Simulation summary

According to r²SCAN, Rb2NaInI4 (P2/m) has a mean distance from the I site to its 6 nearest neighbours of 3.547 Å.